ZrHg2Sb (space group I-4m2, no. 119) was studied in HSEsol, where its density of states N(E) averaged over approximately E_F ± 0.2 eV equals 0.378 states/eV per atom and its ⟨v_F⟩ equals 5.829 10⁵ m/s.

copper germanium sulphide (space group Imm2, no. 44) (+1.5% isotropic strain within the (001) plane) was studied in DFT-PBEsol, where its density of states N(E) averaged over approximately E_F ± 0.2 eV equals 0.116 states/eV per atom, its E_strain equals 2.206 meV per atom and its ⟨σ_∥⟩ (tension positive) equals 1.352 GPa.

Cd2CoPtN (space group P4/mmm, no. 123) was studied in DFT-PBEsol, where its density of states N(E) averaged over approximately E_F ± 0.2 eV equals 0.457 states/eV per atom, its elastic stiffness constant C11 equals 181.1 GPa, its elastic stiffness constant C12 equals 79.09 GPa, its elastic stiffness constant C13 equals 105.7 GPa, its elastic stiffness constant C33 equals 433.9 GPa and its elastic stiffness constant C44 equals 40.64 GPa.

Within DFT-HSE06, Al5P4As (space group R-3m) is found to have a density of states N(E) averaged over approximately E_F ± 0.2 eV of 0.201 states/eV per atom.

Co3Ni2Cu (space group P3m1, no. 156) was studied in LDA (VWN), where its density of states N(E) averaged over approximately E_F ± 0.2 eV equals 0.987 states/eV per atom, its spin polarization near the Fermi level equals -65.18 % and its largest atomic spin magnetic moment equals 1.658 μ_B.

Within DFT (LDA), Ta5Ru (space group Cmmm, no. 65) (under +4.5% shear between [010] and [100]) is found to have a density of states N(E) averaged over approximately E_F ± 0.2 eV of 0.728 states/eV per atom.

CmPt2 (space group Fd-3m) (at 3 GPa) was studied in WC, where its density of states N(E) averaged over approximately E_F ± 0.2 eV equals 0.498 states/eV per atom, its spin polarization near the Fermi level equals -7.51 % and its largest atomic spin magnetic moment equals 6.637 μ_B.

Within DFT-PBEsol, Cu3Ag2Sn (space group Amm2, no. 38) ([100] axis strained uniaxially by +3.6%) is found to have a density of states N(E) averaged over approximately E_F ± 0.2 eV of 0.284 states/eV per atom, an E_strain of 3.462 meV per atom and an applied uniaxial stress (σ > 0 for tension) of 1.898 GPa.